DFT results

Task: estimate the vdW-DF-cx result for an ultrathin sheet of Mo1 S2 (two layers, parallel, S over S).
Answer: bilayer binding energy 0.307 J/m2

Task: estimate the PBE+D3(BJ) result for an ultrathin sheet of S1 Se1 Sn1 (two layers, turned 180°, S over Se).
Answer: bilayer binding energy 0.192 J/m2